The (112̄0) surface of hexagonal Sc₂SbTe in #194 (4.1 Å film) was studied in HSE06 (remark: doubtful: it includes the strain energy of another functional's geometry), where its surface energy σ equals 0.62 J/m^2.

Within r2SCAN, Ni substituting for Pd (next to 6 Pd and 8 Sc) in Sc4RhPd3 in P4/mmm (1 in 12) is found to have an a-axis length of 3.234 Å, a cell length c of 13.31 Å, a mean dopant–neighbour distance over the 14 closest atoms of 2.998 Å and a change in cell volume per atom of -0.743 %.

Within r2SCAN, orthorhombic Fe₃InSn₂ in #65 (remark: not the ground state) is found to have an electronic DOS in a window of about ±0.4 eV centered on the Fermi energy of 0.483 states/eV per atom, a spin polarisation of the electronic states near the Fermi level of -30.76 %, a Voigt–Reuss–Hill shear modulus of 58.80 GPa, an E_Hill of 145.2 GPa, a largest atomic spin magnetic moment of 2.491 μ_B and a Poisson's ratio (Hill) of 0.235.

A Cl atom occupying a S lattice site (site 2 of 4) in monoclinic ZrSn₃S₆Te₂ in #8 (1 in 12) was studied in r2SCAN+SOC (remark: doubtful: it includes the strain energy of another functional's geometry), where its energy of substitution equals -0.64 eV.

Within HSE06, Pb substituting for Zn in Cu2ZnSnS4 in I-4 (1 in 4) is found to have an energy of substitution of 2.02 eV.

Within HSE06, tetragonal Zr₄NiGa in #97 (remark: doubtful: it includes the strain energy of another functional's geometry) is found to have an enthalpy of formation of -0.35 eV atom⁻¹.

monoclinic SrCaAuP in #8 was studied in HSE06, where its mean separation ⟨d⟩ between strontium and its 6 closest neighbors equals 3.138 Å and its mean separation ⟨d⟩ between calcium and its 6 closest neighbors equals 3.119 Å.

Within r2SCAN, monoclinic Sr₃LiIn₂ in #10 is found to have a bulk elastic modulus of 24 GPa.

Within r2SCAN+SOC, the (100) surface of tetragonal Zr₂Rh₂Au in #127 (7.3 Å film) (remark: doubtful: the cells may differ in a second way, such as a distortion that only some of them made, so their differences needn't come from the stated change) is found to have an electronic DOS in a window of about ±0.2 eV centered on the Fermi energy of 0.684 states/eV per atom.

The (010) surface of monoclinic ordered GaP₀.₇₅Sb₀.₂₅ in #8 (7.9 Å film) was studied in r2SCAN+D3(BJ)+SOC (remark: doubtful: it includes the strain energy of another functional's geometry), where its surface energy σ equals 0.85 J/m^2.

Within PBEsol, the (100) surface of Cs2HgClBr3 in Immm (8.2 Å film) is found to have a computed band gap of 1.34 eV.

rhombohedral Sc₂AsTe in #166 was studied in r2SCAN+rVV10, where its cell volume per atom equals 22.7 Å3/atom.

Within HSEsol, MgHg6Te7 in Cm is found to have a computed E_LUMO − E_HOMO of 0.065 eV.

A 2D sheet of monoclinic TeSe₂ in #12 (4 layers) was studied in r2SCAN+rVV10, where its electron affinity (EA) equals 4.20 eV.

Within LDA, monoclinic Sc₂BiSbS₄ in #5 (remark: doubtful: it includes the strain energy of another functional's geometry) is found to have an enthalpy of formation of -1.32 eV atom⁻¹.

Within HSE06, orthorhombic Mg₂Co₄As₃P in #38 (remark: doubtful) is found to have a mixing energy relative to MgCo₂P₂ and MgCo₂As₂ in the I4/mmm structure of -16.40 meV atom⁻¹.

Within HISS, an Ag atom occupying a Cu lattice site in orthorhombic IrCuIn₄ in #69 (1 in 4) is found to have an electronic DOS in a window of about ±0.4 eV centered on the Fermi energy of 0.395 states/eV per atom.

ZrPtGa in P-62c was studied in PBEsol, where its electronic DOS in a window of about ±0.4 eV centered on the Fermi energy equals 0.404 states/eV per atom.

Within SevenNet-l3i5+D3(BJ) (machine-learned potential), cubic K₃NaNb₄O₁₂ in #229 is found to have a ΘD (elastic) of 670.9 K.

Within HSE06, monoclinic Cu₂ZnSiSSe₃ in #8 is found to have a computed largest eigenvalue gap in the neighborhood of the Fermi level of 1.785 eV and a computed E_LUMO − E_HOMO of 1.785 eV.

monoclinic SrAsH in #11 was studied in PET-OMat-S (machine-learned potential), where its Voigt–Reuss–Hill shear modulus equals 18.90 GPa, its E_Hill equals 47.52 GPa, its Poisson's ratio (Hill) equals 0.257, its longitudinal wave speed cL in a polycrystal equals 3.796 km/s, its shear sound speed (polycrystalline) equals 2.171 km/s and its ΘD (elastic) equals 254.1 K.

Within PET-OMAD-S (machine-learned potential), Ti3Mo2Si3C8 in P3m1 is found to have an elastic stiffness constant C44 of 37.67 GPa and a Poisson's ratio (Hill) of 0.344.

Within PBEsol, a (100) film of BaPdInSn2 (about 10 Å thick (on the ordered crystal's own axes), with Ga for the outermost In) is found to have an electronic DOS in a window of about ±0.2 eV centered on the Fermi energy of 0.596 states/eV per atom.

A Cd atom occupying an In lattice site in monoclinic InAu₂Sb in #6 (1 in 8) was studied in PBEsol, where its electronic DOS in a window of about ±0.4 eV centered on the Fermi energy equals 0.380 states/eV per atom.